MgAlB$_{4}$ (P6/mmm, hexagonal) (superlattice with a 1 + 1 repeat) was studied in WC, where its DOS within ~0.4 eV of E$_{F}$ equals 0.115 states/eV per atom.

Within HSEsol, Cs$_{2}$SrMnI$_{2}$Br$_{4}$ (I4/mmm, tetragonal) is found to have a m$_{e}$* of 0.51 m_e.

Within PBEsol, Au$_{3}$Ag$_{2}$ (C2/m, monoclinic) ((001) biaxial strain, ε = +2.4%) is found to have an average volume per atom of 17.1 A^3/atom.

Within PBEsol, AgCuZnSiTe$_{4}$ (I-4, tetragonal) is found to have a G$_{H}$ of 21.07 GPa, an isotropic Young's modulus in the Voigt–Reuss–Hill (VRH) scheme of 56.01 GPa, a C$_{11}$ of 72.78 GPa, a C$_{12}$ of 44.34 GPa, a C$_{13}$ of 46.20 GPa and a C$_{33}$ of 72.23 GPa.

ZrTiS4 (Imma) was studied in LDA, where its mixing enthalpy with respect to Fd-3m TiS$_{2}$ and Fd-3m ZrS$_{2}$ equals 15.14 meV per atom.

Within PBEsol, TaSbO (P2$_{1}$/c, monoclinic) is found to have a DOS within ~0.4 eV of E$_{F}$ of 0.480 states/eV per atom.

Mg4Si3GeN8 (P1) was studied in r²SCAN, where its average volume per atom equals 10.9 A^3/atom.

Nb2Mo4IrGa (Pm) was studied in LDA (VWN), where its DOS within ~0.2 eV of E$_{F}$ equals 1.103 states/eV per atom.

Ca$_{2}$AgSi (Fm-3m, cubic) was studied in HSE06 (remark: without LO-TO splitting), where its top zone-centre optical mode equals 215 cm^-1.

HfZr$_{3}$O$_{8}$ (P1, triclinic) was studied in PBEsol, where its m$_{e}$* equals 1.39 m_e.

Within HSE06, ZnWN$_{2}$ (P6$_{3}$mc, hexagonal) is found to have a softest optical mode frequency at q = 0 (negative if unstable) of 47.09 cm^-1.

Within PBEsol, NiIr$_{7}$ (Fm-3m, cubic) (remark: without LO-TO splitting) is found to have a top zone-centre optical mode of 218 cm^-1.